r2SCAN gives Cu substituting for Si at the coincidence interface of tetragonal WSi2(110) with N-terminated TiN(111) (one solute atom per 0.71 nm², matched at 4:9 surface cells, rotated by 0.2°, TiN strained by 1.2% and 0.4%) (remark: not checked against measurements; an idealized interface, with no sites tried inside the TiN; the fracture surfaces are metastable) a fracture-surface segregation energy of a substitutional solute relative to bulk WSi<sub>2</sub>, solute on the WSi<sub>2</sub> side (negative if bound) of -0.24 eV.